a hydrogen-like model (on r²SCAN+rVV10's band mass) gives the Zn interstitial (Zn_i) in HgAg2GeTeS3 [#8] (remark: a hydrogen-like estimate) a defect's donor level, below the conduction-band bottom of 0.01 eV and a defect's deepest level, from the nearer band edge of 0.04 eV.